PbSiN2 in I-42d, no. 122 was studied in PBEsol, where its lowest zone-center optical phonon frequency (negative if imaginary) equals -181.1 cm⁻¹.